Computed values

Zr3Mo3Bi2 (R32) (-2% biaxial strain in the (0001) plane) was studied in PBE, where its E_strain equals 9.561 meV atom⁻¹ and its average of the two in-plane principal stresses (tension taken as positive) equals -4.025 GPa.
CrFe2BAs (Cmcm) was studied in PBE, where its lattice parameter a equals 3.149 Å, its unit-cell parameter b equals 9.391 Å and its c-axis length equals 7.795 Å.
Within PBEsol, ScGa2AlN4 (P-42m) is found to have a bulk modulus B0 of 175 GPa.
Within PBE+D3(BJ), WMoS2Se2 (P-6m2) (-3% biaxial strain in the (0001) plane) is found to have an E_strain of 29.37 meV atom⁻¹ and an average of the two in-plane principal stresses (tension taken as positive) of -8.774 GPa.